Simulation summary

When monoclinic K2NaPmBr6 (P21/c) is calculated with r2SCAN+rVV10 shifted to the HSE06 gap, the n_∞ is 1.75, the high-frequency dielectric constant is 3.07, the n at 589 nm is 1.79, the static electronic birefringence is 0.007, the refractive-index anisotropy at 589 nm is 0.007 and the Abbe value is 31.